- Al<sub>3</sub>GaAs<sub>2</sub>Sb<sub>2</sub> [Pm, no. 6]: PBEsol mean atomic volume 25.8 Å^3/atom